Calculated properties

With HSE06 hybrid DFT, we obtain for NbRhCu4 (F-43m) (at 3 GPa) a computed band gap of 0.00 eV.
With HSE03, we obtain for ordered W0.5Mo0.5Si2 (P4/nmm) a computed band gap of 0.00 eV.